Task: estimate the MACE-MPA-0 (machine-learned potential) result for NiSbO$_2$ (space group C222$_1$) (+3% uniaxial strain along [100]) (remark: doubtful: it relaxed to a cell whose proportions differ from the given one's by over 8%).
Answer: strain energy E$_s$ 1.584 meV per atom and uniaxial stress (tension positive) 1.020 GPa

Task: estimate the PET-OMat-S (machine-learned potential) result for Sn$_2$YMg (space group I4/mmm).
Answer: softest optical mode frequency at q = 0 (negative if unstable) 87.05 cm^-1

Q: What does PBEsol give for GaB$_4$As$_3$PSb (space group P1)?
A: The atomic volume is 15.4 Å³/atom.

Q: What does HSE12s give for CuNiCaSi$_2$ (space group I-4m2)?
A: The atomic volume is 15.7 Å³/atom.

Task: estimate the HSE06 result for TiIr4Al3 (space group I4/mmm) (remark: doubtful: it relaxed to a cell whose proportions differ from the given one's by over 8%).
Answer: ΔE$_f$ -1.13 eV per atom

Q: What does LDA give for ZrCdSeO$_6$ (space group P312)?
A: The elastic modulus C$_{33}$ is 140.4 GPa, the elastic modulus C$_{44}$ is 30.84 GPa, the Hill-averaged Poisson ratio is 0.347, the polycrystalline longitudinal elastic wave velocity v$_l$ is 5.738 km/s, the transverse wave speed c$_T$ in a polycrystalline solid is 2.778 km/s and the Θ$_D$ (elastic) is 405.1 K.

Task: estimate the vdW-DF-C09 result for alpha-SrSiO$_3$ (space group C2/c).
Answer: computed E$_g$ 4.67 eV

Task: estimate the r2SCAN result for CdLi$_2$I$_4$ (space group Cmmm).
Answer: atomic volume 31.8 Å³/atom

Task: estimate the HSE06 result for RaS$_2$ (space group C2/c) (-0.8% biaxial strain in the (001) plane).
Answer: longest S–X distance (X = first-shell neighbor) 2.106 Å and strain component in the direction normal to (001) 0.760 %

Q: What does r2SCAN give for Ba4PbTeSe4 (space group I4/m) (on the lattice of Sr4PbTeSe4)?
A: The softest optical mode frequency at q = 0 (negative if unstable) is 39.54 cm^-1, the average ε$_∞$ is 6.907, the directionally averaged long-wavelength refractive index is 2.628 and the extraordinary minus ordinary refractive index is 0.382.

Task: estimate the BEEF-vdW result for CaCsP (space group P4/nmm).
Answer: direction-averaged hole mass m$_h$ (harmonic mean) 1.340 mₑ, G$_{VRH}$ 11.71 GPa, Hill-averaged Young's modulus 29.52 GPa, elastic modulus C$_{11}$ 46.28 GPa and elastic modulus C$_{12}$ 7.27 GPa

Q: What does HSE06+D3(BJ) give for HfH$_2$S$_2$ (space group C2/m)?
A: The computed E$_g$ is 1.97 eV.

Task: estimate the PBEsol result for RbBTiO$_4$ (space group F-43m).
Answer: total (electronic + ionic) dielectric constant 8.0

Task: estimate the PBEsol result for K2HgTe (space group Fm-3m).
Answer: atomic volume 34.2 Å³/atom

Task: estimate the PET-OMAD-S+D3(BJ) (machine-learned potential) result for Ga$_5$InTe$_3$Se$_3$ (space group Cm).
Answer: G$_{VRH}$ 17.87 GPa, Hill-averaged Young's modulus 44.92 GPa and Hill-averaged Poisson ratio 0.257

Q: What does PBEsol give for MgRb$_2$Cl$_4$ (space group I4/mmm)?
A: The atomic volume is 28.3 Å³/atom.